First-principles data

r2SCAN run on BaSr2Ti3O9 (space group P4/mmm), ε_biax = -0.5% in the (100) plane finished: lattice parameter c = 11.77 Å, crystallographic density D_x = 5.460 g cm⁻³, average distance from each atom to its closest neighbor = 2.117 Å, shortest Sr–neighbor distance in the first coordination shell = 2.737 Å, largest Sr–ligand distance in the first coordination shell = 2.785 Å, out-of-plane strain normal to (100) = 0.332 %
r2SCAN run on V2GaC MAX phase, ε_biax = -1.2% in the (10-10) plane finished: lattice parameter c = 12.63 Å, crystallographic density D_x = 6.580 g cm⁻³, average distance from each atom to its closest neighbor = 2.164 Å, shortest V–neighbor distance in the first coordination shell = 1.998 Å, largest V–ligand distance in the first coordination shell = 2.014 Å, out-of-plane strain normal to (10-10) = 0.734 % [experiment: unstrained V2GaC (MAX phase, P63/mmc): a = 2.93, c = 12.84 Å; unstrained V2GaC (P63/mmc): density 6.39 g/cm³ (theoretical density from lattice parameters)]
r2SCAN run on Ag2F3 (space group R-3c), initial structure: R-3 (remark: doubtful) finished: lattice parameter c = 13.72 Å
r2SCAN run on VSn (space group P6/mmm), ε_biax = -2% in the (10-10) plane finished: lattice parameter c = 4.530 Å, crystallographic density D_x = 7.334 g cm⁻³, average distance from each atom to its closest neighbor = 2.694 Å, shortest V–neighbor distance in the first coordination shell = 2.665 Å, largest V–ligand distance in the first coordination shell = 2.756 Å, out-of-plane strain normal to (10-10) = 1.303 %
r2SCAN run on Sr3Al2O6 (tristrontium aluminate) (space group I4/mmm), ε_biax = -1.2% in the (100) plane finished: lattice parameter c = 19.98 Å, crystallographic density D_x = 4.880 g cm⁻³, average distance from each atom to its closest neighbor = 2.026 Å, shortest Al–neighbor distance in the first coordination shell = 1.788 Å, largest Al–ligand distance in the first coordination shell = 1.927 Å, out-of-plane strain normal to (100) = 1.196 %
r2SCAN run on TiAuAl (space group P63/mmc), ε_biax = +1.5% in the (10-10) plane finished: lattice parameter c = 5.840 Å, crystallographic density D_x = 9.108 g cm⁻³, average distance from each atom to its closest neighbor = 2.659 Å, shortest Al–neighbor distance in the first coordination shell = 2.537 Å, largest Al–ligand distance in the first coordination shell = 2.959 Å, out-of-plane strain normal to (10-10) = -1.114 % [experiment: unstrained TiAuAl (InNi2 type, P63/mmc): a = 4.407, c = 5.829 Å (annealed at 500 C, quenched, X-ray powder diffraction)]
r2SCAN run on ZrSeS (space group P-4m2), +1% uniaxial strain parallel to [100] finished: lattice parameter c = 10.59 Å, crystallographic density D_x = 4.408 g cm⁻³, average distance from each atom to its closest neighbor = 2.601 Å, shortest Zr–neighbor distance in the first coordination shell = 2.547 Å, largest Zr–ligand distance in the first coordination shell = 2.726 Å, ⟨ε_⊥⟩ = -0.219 %